{"formula": "Ba3SrN4Cl2", "sg": "P1, no. 1", "xc": "PET-OMAD-S (machine-learned potential)", "Voigt–Reuss–Hill shear modulus [GPa]": 21.59, "Hill Young's modulus EH [GPa]": 54.99, "largest normal-mode wavenumber at the simulation cell's Brillouin-zone center [cm⁻¹]": 1306, "excess enthalpy over a mechanical mixture of C2/c Sr2N2Cl and C2/c Ba2N2Cl [meV per atom]": 7.641, "ν (Hill average)": 0.274, "vL (polycrystal) [km s⁻¹]": 3.818}
{"formula": "In4AlPAs4", "sg": "Imm2, no. 44", "xc": "HSE06", "lowest q = 0 optical phonon frequency ν_opt (minus sign if imaginary) [cm⁻¹]": 48.37}
{"formula": "beta-Nb2N", "sg": "P-31m", "xc": "r²SCAN", "atomic volume [Å³/atom]": 13.5}
{"formula": "SrAg2Te2", "sg": "P-3m1, no. 164", "xc": "HSE06", "ΔHf [eV per atom]": -0.90}
{"formula": "Gd3RbK2S6", "sg": "C2/m, no. 12", "xc": "HSE06", "ΔHf [eV per atom]": -2.04}
{"formula": "Sr3Al2O6 (tristrontium aluminate)", "sg": "I4/mmm, no. 139", "xc": "WC", "computed E_gap [eV]": 2.00, "experimental value": "Sr3Al2O6 (Pa-3): band gap = 6.3 eV"}
{"formula": "RbIn4I5", "sg": "I4/m", "case": "+0.75% biaxial strain in the (001) plane", "xc": "PBEsol", "remark": "without LO-TO splitting", "highest Γ-point phonon frequency [cm⁻¹]": 113}
{"formula": "In2GeTe", "sg": "I-42d, no. 122", "case": "(001) in-plane biaxial strain of +0.8%", "xc": "r²SCAN", "unit cell dimension a [Å]": 6.446, "cell parameter along the c axis [Å]": 12.71, "ρ [g/cm3]": 5.409, "average nearest-neighbor distance [Å]": 2.705, "smallest first-neighbour distance of indium [Å]": 2.623, "distance from In to its farthest first-shell neighbor [Å]": 2.952}
{"formula": "tungstenite (tungsten disulphide)", "sg": "P63/mmc, no. 194", "case": "-1.5% uniaxial strain parallel to [1-100]", "xc": "r2SCAN+rVV10", "strain energy [meV per atom]": 3.234, "axial stress under uniaxial loading (tensile positive) [GPa]": -3.755}
{"formula": "ThNF", "sg": "R-3m", "case": "+2.25% biaxial strain in the (0001) plane", "xc": "r²SCAN", "remark": "without LO-TO splitting", "highest Γ-point phonon frequency [cm⁻¹]": 571}
{"formula": "InGaB2As3Sb", "sg": "Cm, no. 8", "xc": "optB88-vdW", "remark": "doubtful: it includes the strain energy of another functional's geometry", "ΔHf [eV per atom]": 0.14}
{"formula": "Y2Rh3Ge", "sg": "R-3m, no. 166", "xc": "OFR2", "computed E_gap [eV]": 0.00}